Calculated properties

According to RPBE + harmonic transition-state theory on rescaled rev-vdW-DF2 geometries and vibrations, near-surface diffusion of F deeper into Ni/Si-terminated NiSi(010) (axis order b < a < c, weakest-bound atom of the adsorbed F layer, 5.2 nm⁻² or 3 per cell, with the others on the surface, most stable surface site to most stable site (depth ≤ 2.15 Å)) (remark: not checked against measurements; rough, as the saddle is mainly a motion of other atoms; the saddle leads to a state with a displaced host atom) has a base-10 logarithm of the rate constant in s⁻¹ at 200 °C of -30.4, a base-10 logarithm of the rate constant in s⁻¹ at 300 °C of -22.9 and a base-10 logarithm of the rate constant in s⁻¹ at 400 °C of -17.6.
According to r2SCAN+rVV10 + harmonic transition-state theory on rescaled rev-vdW-DF2 geometries and vibrations, outward diffusion of oxygen at the Mo/Si-terminated tetragonal MoSi2(110) surface (1.9 at./nm² of O, subsurface-to-surface migration between the most stable sites, starting depth up to 2.15 Å) (remark: not checked against measurements; a host atom moved far off its site; almost no barrier, so only a formal rate) has a base-10 logarithm of the rate constant in s⁻¹ at 200 °C of 13.0, a base-10 logarithm of the rate constant in s⁻¹ at 300 °C of 13.0 and a base-10 logarithm of the rate constant in s⁻¹ at 400 °C of 13.0.